Computed values

ZrGeSi2O8 in P3
functional: DFT (PBE)
computed E_g (direct): 4.327 eV